Simulation summary

1. In<sub>2</sub>Te<sub>5</sub> (space group I4/m): rev-vdW-DF2 formation energy -0.2 eV/atom; vs measured: In2Te5 (phase not stated): formation enthalpy -191.7 kJ/mol